Simulation summary

formula & space group & method & result \\
\hline
GePbSi3C4Sn & P1 & r2SCAN & hole eff. mass (directional harmonic avg.) 0.317 mₑ; highest Γ-point phonon frequency of the simulation cell 777.3 1/cm; mixing enthalpy with respect to I4̄ GeSi₄C₄Sn and I4̄ GePb₄C₄Sn 25.34 meV/atom \\
Ag₂GaSrZn & Imm2 & r2SCAN & formation energy -0.26 eV atom⁻¹ \\
Hf2SnS3Se3 & P3m1 & r2SCAN+D3(BJ) & volume per atom 23.9 Å^3/atom \\
barium triselenide & Cmcm & PBEsol+D3(BJ) & formation energy -0.97 eV atom⁻¹ \\